Simulation summary

Compound, Space group, Method, Result
orthorhombic Y3Al4, "Cmcm, orthorhombic", r²SCAN, d_NN(Al–Al) 2.62 Å; shortest Y–Al distance 3.08 Å
tetragonal Ca4Bi2Sb, "I-42d, tetragonal", r2SCAN+rVV10, shortest Ca–Sb distance 3.18 Å; shortest Ca–Bi distance 3.21 Å
C19H17N3, P-1, r2SCAN+rVV10, shortest C–H distance 1.08 Å; shortest C–N distance 1.30 Å; d_NN(N–N) 1.36 Å; d_NN(C–C) 1.38 Å
CsNpBr6, R-3m, r2SCAN+U, shortest Np–Br distance 2.69 Å; shortest Cs–Br distance 3.91 Å
monoclinic La4Bi2AsN2, "C2/m, monoclinic", r2SCAN+rVV10, shortest La–N distance 2.25 Å; d_NN(Bi–Bi) 2.96 Å; shortest La–As distance 2.99 Å
CsEu(BH4)3, P21212, r²SCAN, shortest B–H distance 1.21 Å; shortest Eu–H distance 2.49 Å; shortest Cs–H distance 3.02 Å
Sr3FeSb2O9, C2/m, r2SCAN+U, shortest Sb–O distance 1.93 Å; shortest Fe–O distance 2.00 Å; shortest Sr–O distance 2.69 Å
orthorhombic RhPt5Sn2, "Pbam, orthorhombic", r²SCAN, shortest Rh–Sn distance 2.78 Å; shortest Pt–Sn distance 2.80 Å; d_NN(Pt–Pt) 2.82 Å
monoclinic LaYO2Se, "P21/m, monoclinic", r²SCAN, shortest Y–O distance 2.22 Å; shortest La–O distance 2.34 Å; shortest Y–Se distance 2.97 Å
monoclinic Tl3InS3, "P21/m, monoclinic", r2SCAN+rVV10, shortest In–S distance 2.61 Å; shortest Tl–S distance 2.89 Å
monoclinic Zn2P2S6, "C2/m, monoclinic", r2SCAN+rVV10, shortest P–S distance 2.03 Å; shortest Zn–S distance 2.55 Å
full-Heusler Co2HfGa, -, r²SCAN, shortest Co–Ga distance 2.61 Å; shortest Co–Hf distance 2.61 Å